DFT results

diamond cubic Si (space group Fd-3m), C on Si's site next to interstitial Cl, charge +1, C1 symmetry, local vibrational mode: the highest of 3, mainly a stretch of Si-C by r2SCAN => ¹²C→¹³C isotope shift of the harmonic frequency for the defect's C atom -20.7 cm-1, ²⁸Si→³⁰Si isotope shift of the harmonic frequency for one Si atom 1.93 Å from the defect's C -3.6 cm-1